DFT results

crystal	case	functional	remark	result
bare bixbyite In2O3(111)	reaction In(hfac)* + Hhfac(g) → In(hfac)2* + H* (on O) at a top In atom (originally bonded to 5 O), 1.78 nm² cell	RPBE//r2SCAN+rVV10	not checked against measurements; a state may be metastable	reaction energy of the ligand uptake step 0.18 eV
MgAgAs-type YAuPb	cell and coordinates from the r²SCAN meta-GGA	PBEsol + Boltzmann transport with a constant mean free path	not checked against measurements; its Fermi surface is small, so slight doping could change this greatly; it has a gap, or nearly one, in some functional, so may be no metal	Δρ⊥/ρ0 (orbital, averaged over three axes, Bλ = 100 T·nm) 8.4 %; Δρ⊥/ρ0 (orbital, averaged over three axes, Bλ = 1000 T·nm) 220 %; longitudinal orbital magnetoresistance Δρ/ρ at Bℓ = 100 T nm, averaged over three axes 4.2 %; longitudinal orbital magnetoresistance Δρ/ρ at Bℓ = 1000 T nm, averaged over three axes 23 %
amorphous SiO2 film surface with an areal OH density of 4.1/nm²	tetrakis(dimethylamido)molybdenum adsorbed on a full inhibitor layer of acetic acid (bound by AcOH + OH* → C2H3O2* + H2O; 3.4 per nm²), less one molecule per cell,, at a gas pressure of 10 Pa, in a 1.45 nm² simulation cell	transition-state theory on HSE06-D3(BJ)//r2SCAN+rVV10	not checked against measurements; one patch of a glass that a learned potential made; the slab has a lower form; with estimated vibrations	log10(equilibrium coverage) of the molecularly adsorbed species at 250 °C, as a fraction of sites and with reactions neglected -14.1
elementary step MoOCl4(ads) + Si(ads) → MoOCl3(ads) + SiCl(ads) on the Si-terminated (110) surface of Mo5Si3	-	harmonic transition-state theory on rev-vdW-DF2	this method missed its lab check on barriers	common logarithm of the rate constant of the forward reaction in s⁻¹ per site, at 200 °C and unit coverages 2.8; common logarithm of the rate constant of the forward reaction in s⁻¹ per site, at 300 °C and unit coverages 4.7; common logarithm of the rate constant of the forward reaction in s⁻¹ per site, at 400 °C and unit coverages 6.0